We ran r2SCAN on Sc4RhInGa2 (R-3m) and found that its E_f is -0.7 eV/atom.